DFT results

Bi2GeO5 (space group Cm) by r²SCAN => elastic constant (C44) 8.7 GPa, elastic constant (C55) 25.2 GPa, elastic constant (C66) 42.3 GPa, elastic constant (C15) -21.7 GPa, elastic constant (C25) -2.2 GPa, elastic constant (C35) -20.5 GPa
triclinic dicalcium phosphate (space group P1) by r²SCAN => elastic constant (C44) 37.5 GPa, elastic constant (C55) 28.5 GPa, elastic constant (C66) 46.8 GPa, elastic constant (C14) -0.3 GPa, elastic constant (C15) -1.5 GPa, elastic constant (C16) -4.4 GPa
Ni3Cu2Al2 (space group C2/m) by r²SCAN => elastic constant (C11) 275 GPa, elastic constant (C12) 159 GPa, elastic constant (C13) 100 GPa, elastic constant (C22) 220 GPa, elastic constant (C23) 134 GPa, elastic constant (C33) 266 GPa
Zr4CoCuP2 (space group Pm) by r²SCAN => elastic constant (C46) 10.3 GPa
Ni3AgSi6 (space group R-3m) by r²SCAN => elastic constant (C11) 270 GPa, elastic constant (C12) 119 GPa, elastic constant (C13) 62.7 GPa, elastic constant (C33) 295 GPa, elastic constant (C44) 47.5 GPa, elastic constant (C14) -6.4 GPa
C22H23ClN2O3 (space group P1) by r²SCAN+rVV10 => elastic constant (C24) 4.2 GPa, elastic constant (C25) -2.8 GPa, elastic constant (C26) -1.5 GPa, elastic constant (C34) 0.8 GPa, elastic constant (C35) 4.7 GPa, elastic constant (C36) -0.5 GPa
La2SbTe (space group Pmmn) by r²SCAN+rVV10 => elastic constant (C44) 18.0 GPa, elastic constant (C55) 66.4 GPa, elastic constant (C66) 18.4 GPa
Ca2Pt2In3Ge (space group Cm) by r²SCAN => elastic constant (C46) 1.4 GPa
La8Ir5Ag (space group I-4) by r²SCAN => elastic constant (C11) 102 GPa, elastic constant (C12) 42.4 GPa, elastic constant (C13) 47.3 GPa, elastic constant (C33) 106 GPa, elastic constant (C44) 14.6 GPa, elastic constant (C66) 6.5 GPa
SrBi2SnS6 (space group R3) by r²SCAN+rVV10 => elastic constant (C15) 1.0 GPa
SrLaAg2 (space group P4/mmm) by r²SCAN => elastic constant (C11) 53.9 GPa, elastic constant (C12) 31.2 GPa, elastic constant (C13) 28.9 GPa, elastic constant (C33) 66.3 GPa, elastic constant (C44) 17.0 GPa, elastic constant (C66) 23.8 GPa
Ca3Zn2P4 (space group C2/m) by r²SCAN => elastic constant (C44) 47.7 GPa, elastic constant (C55) 41.7 GPa, elastic constant (C66) 30.2 GPa, elastic constant (C15) 1.4 GPa, elastic constant (C25) -1.4 GPa, elastic constant (C35) 12.4 GPa
Nb2VSe6 (space group P-1) by r²SCAN+rVV10 => elastic constant (C44) 24.4 GPa, elastic constant (C55) 35.1 GPa, elastic constant (C66) 18.0 GPa, elastic constant (C14) -0.5 GPa, elastic constant (C15) 2.8 GPa, elastic constant (C16) -1.9 GPa
Sc5CP2 (space group Pbam) by r²SCAN => elastic constant (C11) 119 GPa, elastic constant (C12) 67.5 GPa, elastic constant (C13) 70.7 GPa, elastic constant (C22) 219 GPa, elastic constant (C23) 63.4 GPa, elastic constant (C33) 208 GPa
C6H11Cd2Cl5N2O3 (space group P-1) by r²SCAN+rVV10 => elastic constant (C11) 35.5 GPa, elastic constant (C12) 13.8 GPa, elastic constant (C13) 8.8 GPa, elastic constant (C22) 36.6 GPa, elastic constant (C23) 11.9 GPa, elastic constant (C33) 30.5 GPa
Y2ScInC (space group P4/mmm) by r²SCAN => elastic constant (C11) 195 GPa, elastic constant (C12) 26.0 GPa, elastic constant (C13) 43.1 GPa, elastic constant (C33) 187 GPa, elastic constant (C44) 77.3 GPa, elastic constant (C66) 62.3 GPa